formula & system & method & remark & result \\
\hline
interstitial H in a non-crystalline In-Hf-Zn mixed oxide (In:Hf:Zn = 3:1:2 by moles of metal) & sample-averaged, Fermi level at the conduction band minimum (n-type limit), ½H₂ reference & HISS & a learned potential made the glass; not checked against measurements & site-minimum formation energy, charge +1 -0.60 eV; energy of formation at the most favourable site (charge -1, only the hydride included at -1) -0.04 eV \\
interstitial H in a non-crystalline In-Ga-Zn mixed oxide (In:Ga:Zn = 10:1:1 by moles of metal) & simulation cell of 177 atoms, sample ID 7, Fermi level at the conduction band bottom, energies vs. ½H₂ & DD-PBE0 & a learned potential made the glass; not checked against measurements & site-minimum formation energy, charge +1 -1.28 eV \\
H at an interstitial site in amorphous In-Si oxide (In:Si = 14:1 at. ratio) & simulation cell of 152 atoms, sample ID 3, Fermi level at the conduction band bottom, energies vs. ½H₂ & DD-PBE0 & a learned potential made the glass; not checked against measurements & site-minimum formation energy, charge +1 -1.28 eV; energy of formation at the most favourable site (charge -1, only the hydride included at -1) 0.31 eV \\
interstitial H in a non-crystalline In-Ga-Mg mixed oxide (In:Ga:Mg = 1:1:1 by moles of metal) & simulation cell of 154 atoms, sample ID 3, Fermi level at the conduction band bottom, energies vs. ½H₂ & HISS & a learned potential made the glass; not checked against measurements; includes a lasting rearrangement of the glass & minimum formation energy across sites in the -1 charge state (O–H configuration with two electrons trapped nearby) -0.20 eV \\
H at an interstitial site in amorphous In-Ga oxide (In:Ga = 1:5 at. ratio) & simulation cell of 180 atoms, sample ID 8, Fermi level at the conduction band bottom, energies vs. ½H₂ & HISS & a learned potential made the glass; not checked against measurements & energy of formation at the most favourable site (charge -1, only the hydride included at -1) 0.01 eV \\
H at an interstitial site in amorphous Ga-Zn oxide (Ga:Zn = 2:1 at. ratio) & simulation cell of 168 atoms, sample ID 2, Fermi level at the conduction band bottom, energies vs. ½H₂ & HISS & a learned potential made the glass; not checked against measurements & site-minimum formation energy, charge +1 -0.20 eV; energy of formation at the most favourable site (charge -1, only the hydride included at -1) -0.14 eV \\
interstitial H in a non-crystalline In-W-Zn mixed oxide (In:W:Zn = 3:1:2 by moles of metal) & simulation cell of 155 atoms, sample ID 6, Fermi level at the conduction band bottom, energies vs. ½H₂ & HSE06 & a learned potential made the glass; not checked against measurements & site-minimum formation energy, charge +1 -0.60 eV; energy of formation at the most favourable site (charge -1, only the hydride included at -1) -0.30 eV \\
H at an interstitial site in amorphous Sn-Zn oxide (Sn:Zn = 1:2 at. ratio) & simulation cell of 154 atoms, sample ID 2, Fermi level at the conduction band bottom, energies vs. ½H₂ & HSE06 & a learned potential made the glass; not checked against measurements; corrected for the glass's own relaxation & site-minimum formation energy, charge +1 -1.27 eV \\